First-principles data

* InAgPdRe (#216), in the unit cell of MnPdAgIn: GGA-PBEsol total DOS at the Fermi energy 0.643 states/eV per atom, mean carrier speed at the Fermi energy 3.938 10⁵ m/s, spin polarization near EF -4.64 %, largest local magnetic moment (spin contribution) 1.516 Bohr magnetons
* NbTiGeSi3 (#5), +0.5% uniaxial deformation along [100]: GGA-PBE total DOS at the Fermi energy 0.253 states/eV per atom
* CoBN2 (P-6m2): LDA (remark: doubtful: it relaxed to a cell whose proportions differ from the given one's by over 8%) total DOS at the Fermi energy 0.393 states/eV per atom, mean carrier speed at the Fermi energy 5.596 10⁵ m/s
* MoTiS2Se2, freestanding sheet: PBEsol+SOC (remark: doubtful) total DOS at the Fermi energy 0.511 states/eV per atom
* Ti4GaAl3 (Pmmm), +1.5% biaxial strain in the (010) plane: LDA total DOS at the Fermi energy 0.889 states/eV per atom
* MnV (#221): GGA-PBE total DOS at the Fermi energy 0.291 states/eV per atom, mean carrier speed at the Fermi energy 5.701 10⁵ m/s
* Si4Ge3C (P-43m), -0.5% uniaxial strain along [111]: GGA-PBE total DOS at the Fermi energy 0.060 states/eV per atom, strain energy 0.272 meV per atom, uniaxial tensile stress (negative in compression) -0.903 GPa
* NbRb2PAs (#71), in the unit cell of Rb2VPAs: GGA-PBE total DOS at the Fermi energy 1.765 states/eV per atom